DFT results

Q: What does PET-MAD-S 1.6 (machine-learned potential) give for Ag3Pd3Sn2 (space group No. 160)?
A: The formation enthalpy is -0.26 eV/atom.

Q: What does vdW-DF give for HfCoNiSi3 (space group No. 160) (remark: doubtful: it includes the strain energy of another functional's geometry)?
A: The formation enthalpy is -0.32 eV/atom.